bare Ta(110), ordered monolayer of the carboxylic acid C5H10O2 (R-COOH → RCOO* + ½ H2, R = butyl) by r²SCAN+rVV10 on rev-vdW-DF2 geometries (remark: this kind of calculation missed its lab check; at one density or more, a carboxylate has bent over, and binds through its carbon too) → surface coverage that minimizes the energy per molecule (out of 3.72, 4.35 and 5.21) 3.72 molecules/nm²